Calculated properties

Task: estimate the r2SCAN result for Sn on the Ga site in Ta₄ZnGaC₂ (P-6m2) (1/4 substitution).
Answer: lattice constant a 3.118 Å, lattice constant c 13.67 Å, mean distance from the doped site to its 12 nearest neighbours 2.993 Å and change in volume per atom 1.244 %